compound & space group & system & functional & remark & overall reaction energy per atom removed [eV] \\
\hline
fluorine-terminated m-HfO$_2$($\bar{1}$11) with a F surface density of 18.3 nm⁻² & - & reaction Hf* + 4 F* + 4 CH3OH(g) → Hf vacancy + Hf(OCH3)4(g) + 4 HF(g) at a top Hf atom (originally bonded to already come out onto the surface, 6.3 Å from its site, and has 6 F), for a reconstructed variant of the surface, lateral cell area 1.31 nm² & rev-vdW-DF2//r²SCAN+rVV10 & r2SCAN+rVV10 missed its lab check on which materials etch; the surface has many rebuilt forms, and lower ones may exist; the surface is metastable, as it has a lower form & 4.02 \\
amorphous Al$_2$O$_3$ with 7.2 F/nm² & - & reaction Al* + 3 F* + H(Me2amd)(g) → Al vacancy + AlF2(Me2amd)(g) + HF(g) (Me2amd = N,N'-dimethylacetamidinate) at a top Al atom (originally bonded to 2 O and 2 F), 1.11 nm² supercell & r²SCAN+rVV10 & this method missed its lab check on which materials etch; one patch of a glass that a learned potential made; the surface is metastable, as it has a lower form & 2.91 \\
fluorinated anatase TiO2(101), with 10.3 F per nm² & - & reaction Ti* + 4 F* + 4 Al(CH3)3(g) → Ti vacancy + Ti(CH3)4(g) + 4 AlF(CH3)2(g) at a top Ti atom (originally bonded to 4 O and 2 F), 1.16 nm² cell & ωB97M-V//r²SCAN+rVV10 & r2SCAN+rVV10 missed its lab check on which materials etch & 4.09 \\
(0001) surface of ruthenium with one adatom & - & reaction Ru* + 2 HCl(g) + PMe3(g) → RuCl2(PMe3)(g) + H2(g) at the added Ru atom (originally bonded to 3 Ru), 1.57 nm² supercell & rev-vdW-DF2//r²SCAN+rVV10 & not checked against measurements; another spin state is close in energy; its electronic state is in doubt & -0.46 \\
bare bixbyite In2O3(111) & - & reaction In* + 3 HCl(g) + 2 N2H4(g) → In vacancy holding 3 H + InCl3(N2H4)2(g) at a top In atom (originally bonded to 5 O), 1.78 nm² cell & HSE06-D3(BJ)//r²SCAN+rVV10 & not checked against measurements & -3.76 \\
chlorinated m-HfO$_2$($\bar{1}$11) with 9.2 Cl/nm² & - & reaction Hf* + 4 Cl* + 3 Hacac(g) → Hf vacancy + HfCl(acac)3(g) + 3 HCl(g) at a top Hf atom (originally bonded to 4 O and 3 Cl), 1.31 nm² supercell & HSE06-D3(BJ)//r²SCAN+rVV10 & r2SCAN+rVV10 missed its lab check on which materials etch; includes the strain of a crowded layer; may include a rearrangement of the surface & 1.21 \\
CaF2(111) & - & reaction Ca* + 2 F* + 2 SiCl4(g) → Ca vacancy + CaCl2(g) + 2 SiFCl3(g) at a top Ca atom (originally bonded to 7 F), 1.52 nm² cell & ωB97M-V//r²SCAN+rVV10 & r2SCAN+rVV10 missed its lab check on which materials etch & 5.08 \\
solid SnF$_4$ & I4/mmm & etch reaction SnF4(s) + 3 CH3SH(g) → SnF(SCH3)3(g) + 3 HF(g) & rev-vdW-DF2//r²SCAN+rVV10 & only r2SCAN+rVV10 has a lab check's verdict & 0.77 \\
solid ScF$_3$ & Pm-3m & etch reaction ScF3(s) + 3 HBr(g) → ScBr3(g) + 3 HF(g) & RPBE//r²SCAN+rVV10 & only r2SCAN+rVV10 has a lab check's verdict & 2.92 \\
β-ZrF$_4$(100) slab with one ZrF$_4$ unit added & - & reaction Zr* + 4 F* + Hacac(g) → ZrF3(acac)(g) + HF(g) at the added Zr atom (originally bonded to 6 F), 1.54 nm² supercell & ωB97M-V//r²SCAN+rVV10 & r2SCAN+rVV10 missed its lab check on which materials etch & 1.74 \\
fivefold site of GaF$_3$(01$\bar{1}$2) & - & reaction Ga* + 3 F* + 2 NH3(g) → Ga vacancy + GaF3(NH3)2(g) at a top Ga atom (originally bonded to 5 F), 2.01 nm² supercell & RPBE//r²SCAN+rVV10 & not checked against measurements & 0.36 \\
(11$\bar{2}$0)-oriented α-AlF$_3$ & - & reaction Al* + 3 F* + 3 Hhfac(g) → Al vacancy + Al(hfac)3(g) + 3 HF(g) at a top Al atom (originally bonded to 5 F), 1.39 nm² supercell & RPBE//r²SCAN+rVV10 & r2SCAN+rVV10 missed its lab check on which materials etch & 1.78 \\